We ran PBE+D3(BJ) on the (100) surface of β-Li2SO4 (P21/c) (8.1 Å film) and found that its ionization potential (IP) is 7.24 eV.
When a two-dimensional crystal of In4 S1 Se1 Te2 (#8) (2 ML) is calculated with r2SCAN+D3(BJ) (remark: doubtful), the ionization potential (IP) is 5.29 eV.
When the (11-20) Al1 As1 B1 Bi1 surface (#160) (film 5.9 angstroms in thickness) is calculated with DFT (PBEsol), the ionization potential (IP) is 4.48 eV.
When a two-dimensional crystal of ordered MoTe0.5S1.5 (#8) (1 monolayer) is calculated with PBE0@PBE (remark: doubtful), the ionization potential (IP) is 5.55 eV.
When the (010) B1 S3 Tl1 surface (#14) (film 11.8 angstroms in thickness) is calculated with DFT (PBEsol), the ionization potential (IP) is 4.76 eV.
When the (11-20) surface of CdZnO2 (R3m) (6.7 Å film) is calculated with DFT (PBEsol), the ionization potential (IP) is 5.79 eV.
When the (10-11) surface of ilmenite-type LiNbO3 (R-3) (8.7 Å film) is calculated with HSE06@PBE, the ionization potential (IP) is 8.52 eV.
When the (100) Ge1 O8 Si1 Sn2 surface (#35) (film 9.6 angstroms in thickness) is calculated with DFT (PBEsol), the ionization potential (IP) is 7.05 eV.